N12 run on rhombohedral ScCuO2 finished: minimum optical phonon frequency ω_min at the Γ point (imaginary modes negative) = 129.0 cm^-1